Simulation summary

Calculations on the (221) surface of ScCo [Pm-3m] with r2SCAN yield a γ$_{surf}$ of 2.1 J/m².

With r2SCAN, we obtain for Ag$_8$Hg$_3$MnGe$_4$O$_{16}$ [Imm2] a computed energy gap of 0.0 eV.